Q: What does PET-OMat-S (machine-learned potential) give for orthorhombic intermetallic ZrRhPdPt in Pmmm (remark: without LO-TO splitting)?
A: The highest-frequency Γ mode without LO–TO splitting is 195 cm⁻¹.

Task: estimate the PBEsol+SOC result for GdZnGa in P63/mmc.
Answer: N(E) within ~0.2 eV of E_F 0.511 states/eV per atom, largest atomic spin magnetic moment 6.824 Bohr magnetons and maximum absolute local orbital moment 0.043 Bohr magnetons

Q: What does DFT (r2SCAN) give for orthorhombic nickel germanide (+2% biaxial strain in the (001) plane)?
A: The first-shell Ni bond distance (max.) is 2.799 Å and the strain perpendicular to the (001) plane is -1.958 %.

Task: estimate the DFT (PBEsol) result for monoclinic intermetallic YFeIn in C2/m.
Answer: bulk modulus B 85 GPa

Task: estimate the DFT (r2SCAN) result for trigonal Al3As2In3Sb4 in P3m1 (on the lattice of Ga3Al3As2Sb4).
Answer: bulk modulus B 82 GPa

Task: estimate the MS1 result for hexagonal palladium platinum cobalt germanide (PdPt2CoGe2) in P-6m2 (remark: doubtful: it includes the strain energy of another functional's geometry).
Answer: E_form -0.23 eV atom⁻¹

Q: What does DFT (LDA) give for tetragonal rutile tin dioxide?
A: The calculated E_gap is 0.83 eV.
Experiment gives SnO2 (P42/mnm) a band gap of 3.5 eV (rutile).

Task: estimate the hybrid DFT (HSE06) result for higher manganese silicide Mn4Si7 (-1.6% uniaxial strain along [001]).
Answer: conduction-band effective mass 1.55 m₀

Task: estimate the DSH+SOC result for hanawaltite (Cl2Hg7O3) (+1% biaxial strain in the (001) plane).
Answer: calculated minimum direct band gap 2.170 eV

Task: estimate the mBEEF result for orthorhombic GeLa6Pb2 in Amm2 (on the lattice of La6GeSb2).
Answer: N(E) within ~0.2 eV of E_F 0.800 states/eV per atom

Task: estimate the hybrid DFT (HSE06) result for monoclinic C3S2Ti6 in C2/m (+2% biaxial strain in the (100) plane).
Answer: calculated E_gap 0.00 eV

Q: What does DFT (LDA) give for tetragonal uranium cobalt phosphide (UCoP2) in P4/nmm (+2% uniaxial strain along [001])?
A: The net magnetic moment μ is 0.26 μB/atom.

Task: estimate the hybrid DFT (HSE06) result for W6CoPtNi4 in Amm2 (-4.5% biaxial strain in the (100) plane).
Answer: calculated E_gap 0.00 eV

Task: estimate the DFT (r2SCAN) result for tetragonal intermetallic Ru2CoPt4Cu in P4/mmm (remark: doubtful).
Answer: softest optical mode frequency at q = 0 (negative if unstable) 77.67 cm⁻¹

Q: What does CHGNet 0.3.0 (machine-learned potential) give for cubic strontium nickel tantalum oxide (Sr2NiTaO6) in Fm-3m?
A: The Voigt–Reuss–Hill shear modulus is 48.78 GPa, the modulus of elasticity (Hill average) is 130.4 GPa, the C11 is 183.8 GPa, the C12 is 107.6 GPa, the C44 is 57.52 GPa and the Poisson's ratio (Hill) is 0.337.

Q: What does MS2 give for tetragonal strontium tin hafnium oxide (SrSnHf2O6) in P4/mmm?
A: The E_form is -3.04 eV atom⁻¹.

Q: What does DFT (r2SCAN) give for tetragonal intermetallic Zr4CuIn3 in P4/mmm (on the lattice of Zr4AuIn3)?
A: The mean nearest-neighbor separation is 3.038 Å and the ⟨d⟩ from the Cu site to its 12 NNs is 2.956 Å.

Task: estimate the DFT (PBEsol) result for Na2GeN2 in C2/m (remark: doubtful).
Answer: static dielectric constant 8.4

Task: estimate the DFT (r2SCAN) result for monoclinic B2GaInP4 in C2 (C2 order).
Answer: harmonic average of the effective mass of holes over crystal directions 0.250 m₀ and E − E(Amm2 ordering) -10.05 meV per atom

Task: estimate the DFT (PBEsol) result for orthorhombic intermetallic Hf2NbAl in Cmcm (-1% uniaxial strain along [001]).
Answer: N(E) within ~0.2 eV of E_F 0.800 states/eV per atom, strain energy 0.922 meV per atom and σ_uniaxial (tensile > 0) -1.581 GPa

Task: estimate the DFT (r2SCAN) result for TlPbSbBr6 in P312.
Answer: harmonic average of the effective mass of holes over crystal directions 0.654 m₀

Task: estimate the MACE-MPA-0 (machine-learned potential) result for TiTaPt2AlCu3 in Pmm2.
Answer: Voigt–Reuss–Hill shear modulus 55.40 GPa, modulus of elasticity (Hill average) 150.3 GPa, Poisson's ratio (Hill) 0.356, polycrystalline longitudinal elastic wave velocity v_l 4.558 km s⁻¹, transverse elastic wave velocity in the polycrystal 2.152 km s⁻¹ and Debye temperature from elastic constants 295.6 K

Q: What does DFT (r2SCAN) give for Ti2Se3Te in P-6m2?
A: The calculated E_gap is 0.00 eV.

Q: What does DFT (r2SCAN) give for tetragonal barium silver indium germanide (Ba2Ag4InGe3) in P-4m2 (on the lattice of Ba2Ag4InSn3)?
A: The mean nearest-neighbor separation is 2.976 Å and the average Ge-site bond length (first coordination sphere) is 2.813 Å.

Task: estimate the MACE-MPA-0 (machine-learned potential) result for tetragonal intermetallic MgPt8 in I4/mmm.
Answer: C44 93.31 GPa, Poisson's ratio (Hill) 0.355, polycrystalline longitudinal elastic wave velocity v_l 4.091 km s⁻¹, transverse elastic wave velocity in the polycrystal 1.937 km s⁻¹ and Debye temperature from elastic constants 260.1 K

Q: What does DFT (r2SCAN) give for tetragonal intermetallic Ni3In4Sn in P4mm (remark: doubtful)?
A: The N(E) within ~0.2 eV of E_F is 0.459 states/eV per atom.

Task: estimate the vdW-DF-C09 result for rhombohedral GeSn2Te6 in R-3 (remark: doubtful).
Answer: N(E) within ~0.2 eV of E_F 0.533 states/eV per atom

Task: estimate the DFT (LDA) result for tetragonal oxygen (O) in P41212.
Answer: volume 14.6 Å^3/atom

Task: estimate the MACE-MPA-0 (machine-learned potential) result for rhombohedral intermetallic Cu6Sn in R-3m (remark: without LO-TO splitting).
Answer: highest-frequency Γ mode without LO–TO splitting 203 cm⁻¹

Q: What does DFT (PBEsol) give for tetragonal intermetallic LiTiPt2 in P4/mmm?
A: The N(E) within ~0.2 eV of E_F is 0.560 states/eV per atom and the mean Fermi velocity ⟨v_F⟩ is 4.149 10⁵ m/s.

Q: What does DFT (r2SCAN) give for Sn6S5 in C2/m (-1.6% uniaxial strain along [001])?
A: The volume is 25.1 Å^3/atom.

Task: estimate the DFT (LDA) result for orthorhombic intermetallic Ag2Cu2Al in Imm2 (remark: doubtful: it includes the strain energy of another functional's geometry).
Answer: E_form -0.02 eV atom⁻¹